Simulation summary

ordered Sn0.4Ge0.3Si0.3 (space group Imm2, no. 44)
functional: MACE-MPA-0 (machine-learned potential)
E_f: 0.1 eV/atom

ordered Sc0.25Ga0.25Al0.5N (space group P3m1, no. 156), -1% biaxial strain parallel to (0001)
functional: DFT-PBEsol
electron effective mass: 1.00 m₀

NaAgSe (space group P4/nmm), +1.5% biaxial strain in the (001) plane
functional: MACE-MPA-0 (machine-learned potential)
lowest zone-center optical phonon frequency (negative if imaginary): 58.83 cm⁻¹

Pb3Se2Te (space group Immm, no. 71)
functional: GLLB-SC
remark: doubtful
electron effective mass: 0.17 m₀